crystal  system  theory  remark  ¹¹⁵In C_Q [MHz]  η (EFG)
low-density amorphous InGaZnO4 (5.53 g/cm³)  In atom (neighbours O at 2.06, 2.10, 2.10, 2.14, 2.20 and 2.56 Å; nearest metal Ga at 3.10 Å; 2.64 Å from the defect) at interstitial H (charge +1; as a hydroxyl; nearest metals In at 2.6 Å, In at 2.6 Å, Ga at 2.8 Å, Zn at 3.1 Å and In at 3.1 Å)  HSE06 on r²SCAN geometries  such values missed their lab check, which had only other elements; a learned potential made the glass; includes a lasting rearrangement of the glass  288  0.11